Formula & System & Theory & Remark & Core-level F 1s binding-energy shift (relative to F on O's site at charge +1) [eV] & Initial-state part of the F 1s shift (relative to F on O's site at charge +1) [eV] & Final-state (screening) part of the F 1s shift (relative to F on O's site at charge +1) [eV] \\
\hline
alpha-quartz SiO$_{2}$ & carbon–fluorine complex (C$_\text{Si}$–F$_\text{O}$), charge -1, atom: F with 1 Si at 1.66 Å, part of the defect & r2SCAN ΔSCF & such values missed their lab check, which had only other elements & -6.38 & -6.16 & -0.22 \\